Task: estimate the r2SCAN+rVV10 result for rutile-phase TiO2 ((100) film at +2% biaxial strain, space group Pnn2) (remark: not checked against measurements).
Answer: normalised weight w_O at the valence band edge 0.97 and Ti weight at the conduction band minimum (CBM) 0.96